rev-vdW-DF2//r2SCAN+rVV10 gives β-Si₃N₄(10-10) after exchange of 1.5 N/nm² for Br at a Br:N ratio of 3:1, starting from the bare surface (1.32 nm² cell) (remark: a rebuilt layer, which a real surface needn't reach) a change in vacuum level on surface modification, aligned to the potential in the slab interior of -0.16 eV.
HSE06 ΔSCF on r2SCAN+rVV10 geometries gives a surface O atom (bonded to 3 Zn, and to Sn of the adsorbate; 0.1 Å below the adsorbate-free surface's top heavy atom) beside the adsorbed product of the step Sn(NMe2)4 → Sn(NMe2)3* + NMe2* on clean wurtzite ZnO(10-10) (coverage 0.75 per nm²) (remark: its lab check passed, but had no case like this; the product may have lower forms) an O 1s core ionization energy (relative to the vacuum level of the surface with no adsorbate, calibrated using one experimental peak) of 535.49 eV and an EB(O 1s) − EB(substrate O 1s) of 0.12 eV.